First-principles data

## A-site-ordered perovskite CaCu3Mn4O12
r²SCAN results
average spin moment per Cu atom including induced moments: 0.81 μ_B
average spin moment per Mn atom including induced moments: 2.85 μ_B

## γ′-TaCo3
r²SCAN results
plasma frequency ωp: 4.10 eV
r.m.s. Fermi speed: 3.39 ×10⁵ m/s
λ × ρ0: 11.4 ×10⁻¹⁶ Ω m²
current spin polarisation P: -38 %